formula  symmetry  case  theory  remark  result
Ge2ZrF8  #12  2D slab, 1L nanosheet  vdW-DF2  -  heat of formation -3.1 eV atom⁻¹
CsCu2Cl2I  #11  (100) slab, d_slab = 14.1 Å  hybrid DFT (HSE06)  -  theoretical lowest direct band-gap energy E_dir 3.488 eV
Ba2CN2I2  #12  (010) slab, d_slab = 11.9 Å  PET-OMAD-S (machine-learned potential)  -  specific surface energy 0.3 J m-2
FeOBr (iron oxybromide)  #13  point defect Vac_O^{0}, supercell of 24 atoms  SOGGA  doubtful  net magnetic moment of the simulation cell (spin only) 0.298 Bohr magnetons; largest on-site spin moment 3.646 Bohr magnetons
CuSiAsS  #160  (11-20) slab, d_slab = 9.4 Å  r2SCAN+SOC  -  EA 4.8 eV
LiGaPb2O6  #162  (10-10) slab, d_slab = 14.0 Å  DFT (r2SCAN)  -  E_vac − E_VBM 6.6 eV
Ni2PtF8  -  (001) film, about 8 Å thick (on the ordered crystal's own axes), with Cl for the outermost F  HISS  -  E_vac − E_VBM 9.0 eV
SnSi2N4  Cc  neutral Sn vacancy, 28-atom cell  DFT (LDA)  -  net magnetic moment of the simulation cell (spin only) 4 Bohr magnetons; largest on-site spin moment 0.294 Bohr magnetons
RuAl6  #63  point defect Sb_Al (site 3 of 3), 1 out of 24  MACE-MPA-0 (machine-learned potential)  -  substitutional energy 1.3 eV
CaPtGa2  #63  (001) slab, d_slab = 13.8 Å  BEEF-vdW  -  theoretical E_g 0.0 eV
ordered Mg0.5Cd0.5S  #160  (11-20) slab, d_slab = 10.2 Å  DFT (r2SCAN)  -  EA 3.7 eV
Ta3Nb4Mn  #123  (110) slab, d_slab = 4.5 Å  DFT (r2SCAN)  -  avg. NN distance r_NN 2.685 Å; film thickness (nucleus to nucleus) 2.333 Å; minimum nearest-neighbour distance 2.626 Å